{"compound": "H interstitial in amorphous InGaZnO₄", "system": "168-atom sample no. 1", "method": "HISS", "remark": "a learned potential made the glass; the activation energy is too high, to judge by measurements; the highest saddle's energy is only estimated", "long-range migration barrier from the lowest-energy site, charge state +1 [eV]": 1.64}